r2SCAN+rVV10 gives trisilylamine adsorbed on Ge(100)-(2×1), with one Cl on each dimer atom (coverage 0.78 per nm², intact) (remark: at best metastable, as a reacted form is lower in r2SCAN+rVV10) a shortest adsorbate-surface Si(ads)···Cl(surf) contact (non-bonded) of 3.44 Å.